| Crystal | Symmetry | System | Method | Remark | Result |
|---|---|---|---|---|---|
| amorphous In-Ga oxide (In:Ga = 1:1) | - | Ga atom (neighbours O at 1.79, 1.83, 1.92, 1.99 and 2.12 Å; nearest metal Ga at 2.88 Å; 2.44 Å from the defect) at interstitial H (charge +1; as a hydroxyl; nearest metals Ga at 2.4 Å, In at 2.6 Å, Ga at 2.9 Å, In at 3.0 Å and In at 3.2 Å) | r²SCAN ΔSCF | not checked against measurements; a learned potential made the glass; without the cell's charged background, about 0.2 eV higher per unit of positive charge | core-level Ga 2p binding-energy shift (relative to its element's mean in the defect-free film) 0.14 eV |
| amorphous form of Ga2O3 | - | Ga atom (with a share of the trapped electrons; neighbours O at 1.93, 1.93 and 1.94 Å; nearest metal Ga at 2.46 Å; 1.14 Å from the defect) at an O vacancy (charge 0; the missing O was bonded to 3 Ga; nearest metals Ga at 1.1 Å, Ga at 1.7 Å, Ga at 2.6 Å, Ga at 3.1 Å and Ga at 3.5 Å) | HSE06 ΔSCF on r²SCAN geometries | not checked against measurements; a learned potential made the glass | core-level Ga 2p binding-energy shift (relative to its element's mean in the defect-free film) -0.01 eV |
| wurtzite GaN | P63mc | As on N's site, charge 0, atom: Ga with 3 N at 1.94 Å and 1 As at 2.25 Å, 2.3 Å from the defect | PBEsol ΔSCF on r²SCAN geometries | such values missed their lab check, which had only other elements | core-level Ga 2p binding-energy shift (relative to the perfect crystal) -0.12 eV |
| amorphous InGaZnO4 (cooled at 270 K/ps) | - | Ga atom (with a share of the trapped electrons; neighbours O at 1.82, 1.90 and 1.93 Å; nearest metal In at 2.72 Å; 1.63 Å from the defect) at an O vacancy (charge 0; the missing O was bonded to 2 In and 1 Ga; nearest metals Ga at 1.6 Å, In at 1.7 Å, In at 2.5 Å, In at 3.5 Å and In at 3.5 Å) | LAK ΔSCF on r²SCAN geometries | not checked against measurements; a learned potential made the glass | core-level Ga 2p binding-energy shift (relative to its element's mean in the defect-free film) -0.45 eV |
| amorphous oxide with a metal composition of In:Ga:Zn = 2:3:1 | - | metal with a share of the trapped electrons at an O vacancy (charge 0) | r²SCAN ΔSCF | not checked against measurements; a learned potential made the glass | core-level Ga 2p binding-energy shift (relative to its element's mean in the defect-free film, mean over 7 sites where that is Ga) -0.34 eV; core-level Ga 2p binding-energy shift (relative to its element's mean in the defect-free film, lowest of 7 sites where that is Ga) -0.71 eV; core-level Ga 2p binding-energy shift (relative to its element's mean in the defect-free film, highest of 7 sites where that is Ga) -0.02 eV; scatter (1σ) of the core-level Ga 2p binding-energy shift (over 7 sites where that is Ga) 0.27 eV |
| amorphous oxide with a metal composition of In:Ga:Zn = 1:3:2 | - | Ga atom (with a share of the trapped electrons; neighbours O at 1.87, 1.89 and 1.94 Å; nearest metal Ga at 2.48 Å; 1.52 Å from the defect) at an O vacancy holding one H (charge -1; as H on metal; the missing O was bonded to 1 In and 2 Ga; nearest metals Ga at 1.5 Å, Ga at 1.7 Å, In at 2.7 Å, Zn at 3.1 Å and In at 3.5 Å) | HSE06 ΔSCF on r²SCAN geometries | not checked against measurements; a learned potential made the glass; metals trap two of the electrons, and in HSE06 such forms are almost never as stable as charge +1; without the cell's charged background, about 0.2 eV higher per unit of positive charge | core-level Ga 2p binding-energy shift (relative to its element's mean in the defect-free film) -0.45 eV |